We ran r2SCAN on Y2NiIn [P4/mmm] and found that its shortest Y–Ni distance is 2.93 Å and its shortest Y–In distance is 3.29 Å.

We ran r2SCAN on Au4InSn5 [Immm, orthorhombic] and found that its unscreened free-carrier plasma energy ħω_p is 5.26 eV, its smallest principal value of unscreened ħω_p is 4.74 eV, its ħω of the lowest plasmon is 11.70 eV, its localized surface plasmon resonance quality factor −ε_1/ε_2 at 633 nm is 1.1, its solar absorptance of an opaque sample is 25 % and its visible light transmittance of a 10 nm film is 22 %.

We ran r2SCAN on Cu2ZnSnSe3S [P1] and found that its conduction-band effective mass is 0.07 m0.

When CaMnSb2 [P4/nmm] is calculated with r2SCAN+rVV10, the largest spin magnetic moment in an atom-centered sphere is 4.08 μB.